Simulation summary

compound & symmetry & system & method & remark & E$_{surf}$ [J m-2] \\
\hline
W$_2$GeSi$_3$ & No. 38 & (010) surface, 9.1 Å film & rev-vdW-DF2 & doubtful: it includes the strain energy of another functional's geometry & 2.30 \\